Computed values

Compound	Space group	Theory	Remark	InGaAl2N4–InGaB2N4 mixing energy (Pm endmembers as reference) [meV atom⁻¹]
AlBGaInN4	Pm	r²SCAN	doubtful: it includes the strain energy of another functional's geometry	-2.622